{"compound": "monoclinic Ge2Si3Sn", "space_group": "Cm, #8", "method": "PET-OMat-S (machine-learned potential)", "volume [Å³/atom]": 24}
{"compound": "Pb4Sn3Se2Te5", "space_group": "Cm", "system": "Sb substituting for Pb (site 4 of 4), 1 in 12", "method": "HSE06", "computed widest gap near the Fermi level [eV]": 0.546, "computed gap between filled and empty levels [eV]": 0.000}
{"compound": "monoclinic intermetallic CoPdNi", "space_group": "C2/m, #12", "system": "(100) face, film thickness 10.6 Å", "method": "r²SCAN+rVV10", "density of states within about 0.2 eV of the Fermi level [states/eV per atom]": 0.888, "spin polarisation near the Fermi level [%]": -68.97, "largest spin moment on one atom [μB]": 2.137}
{"compound": "θ-Al2O3", "space_group": "C2/m", "system": "(001) surface, 10.9 Å film", "method": "LDA", "electron affinity [eV]": 3.9, "observed": "Al2O3 (phase not stated): electron affinity = 1.35 eV"}
{"compound": "tetragonal intermetallic RhGa3", "space_group": "P42/mnm, #136", "method": "r²SCAN", "density of states within about 0.4 eV of the Fermi level [states/eV per atom]": 0.217}
{"compound": "orthorhombic Cl2SiSr3", "space_group": "Immm, #71", "system": "(100) face, film thickness 12.2 Å", "method": "TM", "electron affinity [eV]": 2.2}
{"compound": "tetragonal lanthanum nickel copper silicide LaNiCuSi2", "space_group": "P4/nmm, #129", "system": "(100) face, film thickness 4.1 Å", "method": "r²SCAN", "density of states within about 0.2 eV of the Fermi level [states/eV per atom]": 0.393}
{"compound": "tetragonal hafnium niobium carbide Hf4NbC5", "space_group": "I4/m, #87", "system": "(100) face, film thickness 3.6 Å", "method": "r²SCAN+SOC", "density of states within about 0.2 eV of the Fermi level [states/eV per atom]": 0.489}
{"compound": "hexagonal yttrium ruthenium arsenide YRu6As4", "space_group": "P-6m2, #187", "system": "lead on the arsenic site (9-fold site), 1 in every 12 substituted", "method": "HSE06", "substitution energy [eV]": 3.7}
{"compound": "Nb2WMo2S10", "space_group": "Cm", "system": "sheet, 2 layers", "method": "HSE06+D3(BJ)", "density of states within about 0.2 eV of the Fermi level [states/eV per atom]": 0.233}
{"compound": "tetragonal chromium phosphide CrP", "space_group": "I41md, #109", "system": "(100) face, film thickness 10.5 Å", "method": "WC", "remark": "doubtful: it includes the strain energy of another functional's geometry", "surface energy [J/m2]": 2.6}
{"compound": "TaSi2", "space_group": "P3212", "system": "Mo substituting for Si, 1 in 18", "method": "PBEsol", "substitution energy [eV]": 2.4}
{"compound": "Ta6Nb5", "space_group": "C2/m", "system": "neutral Nb vacancy (next to 3 Nb and 5 Ta), 33-atom cell, Ta-rich", "method": "r²SCAN+SOC", "remark": "doubtful: it includes the strain energy of another functional's geometry", "formation energy [eV]": 3.1}
{"compound": "tetragonal intermetallic LaY2In", "space_group": "I-4m2, #119", "method": "r²SCAN+SOC", "density of states within about 0.2 eV of the Fermi level [states/eV per atom]": 1.214, "mean Fermi velocity [10⁵ m/s]": 2.542}
{"compound": "Rh2AgSn2", "space_group": "P4/mbm", "method": "BEEF-vdW", "remark": "doubtful: it includes the strain energy of another functional's geometry", "formation energy [eV/atom]": -0.3}
{"compound": "orthorhombic O4SbV", "space_group": "Cmc21, #36", "method": "PBEsol", "computed band gap [eV]": 1.2}
{"compound": "monoclinic ordered Ga0.2Al0.8P0.8As0.2", "space_group": "Cm, #8", "system": "(010) face, film thickness 7.8 Å", "method": "WC+SOC", "electron affinity [eV]": 4.3}
{"compound": "hexagonal intermetallic MoIr3", "space_group": "P63/mmc, #194", "system": "lanthanum on the molybdenum site, 1 in every 6 substituted", "method": "vdW-DF-C09", "remark": "doubtful: it includes the strain energy of another functional's geometry", "substitution energy [eV]": 1.8}
{"compound": "hexagonal potassium nitride K3N", "space_group": "P63/mcm, #193", "system": "oxygen on the nitrogen site, 1 in every 6 substituted", "method": "PBEsol", "substitution energy [eV]": -4.9}
{"compound": "tetragonal intermetallic Sc2FePt", "space_group": "P4/mmm, #123", "method": "HSE06", "remark": "doubtful", "mean Fermi velocity [10⁵ m/s]": 5.866}
{"compound": "Mn2Fe3Al3", "space_group": "Immm", "method": "MACE-MPA-0 (machine-learned potential)", "volume [Å³/atom]": 12}
{"compound": "cubic intermetallic YScPt2", "space_group": "Fm-3m, #225", "system": "(110) face, film thickness 4.8 Å", "method": "HSE06", "remark": "doubtful: it includes the strain energy of another functional's geometry", "surface energy [J/m2]": 1.0}
{"compound": "TiAlTa2C4", "space_group": "P2/m", "system": "neutral Ta-on-Ti antisite, 32-atom cell", "method": "r²SCAN", "density of states within about 0.4 eV of the Fermi level [states/eV per atom]": 0.232}
{"compound": "SnSiGe2C", "space_group": "Cm", "method": "PBEsol", "computed band gap [eV]": 0.0}
{"compound": "LaRhGa", "space_group": "P63/mmc", "system": "(11-20) surface, 4.4 Å film", "method": "PBEsol", "surface energy [J/m2]": 1.1}
{"compound": "WTiMo2Se8", "space_group": "Imm2", "system": "neutral Mo vacancy, 24-atom cell", "method": "HSE06", "density of states within about 0.4 eV of the Fermi level [states/eV per atom]": 0.245}
{"compound": "trigonal intermetallic WMoCr", "space_group": "P3m1, #156", "system": "(11-20) face, film thickness 6.5 Å", "method": "HSE06", "computed band gap [eV]": 0.0}
{"compound": "orthorhombic ordered AgTe0.5S0.5", "space_group": "Cmc21, #36", "system": "(110) face, film thickness 12.2 Å", "method": "r²SCAN", "remark": "doubtful: it includes the strain energy of another functional's geometry", "surface energy [J/m2]": 0.4}
{"compound": "tetragonal intermetallic TaVPd6", "space_group": "P4/mmm, #123", "system": "niobium on the tantalum site, 1 in every 4 substituted", "method": "r²SCAN", "density of states within about 0.4 eV of the Fermi level [states/eV per atom]": 0.409, "net spin moment of the cell [μB]": 9.144, "largest spin moment on one atom [μB]": 2.255}
{"compound": "rhombohedral intermetallic IrCo2NiGa4", "space_group": "R-3m, #166", "system": "(10-10) face, film thickness 3.6 Å", "method": "HSEsol", "remark": "doubtful: it includes the strain energy of another functional's geometry", "surface energy [J/m2]": 1.7}
{"compound": "TiPt7", "space_group": "C2/m", "system": "Ta substituting for Ti, 1 in 4", "method": "r²SCAN+SOC", "density of states within about 0.4 eV of the Fermi level [states/eV per atom]": 0.779}
{"compound": "MgLa2Cu2", "space_group": "P4/mbm", "system": "(101) surface, 3.5 Å film", "method": "r²SCAN", "density of states within about 0.2 eV of the Fermi level [states/eV per atom]": 1.354}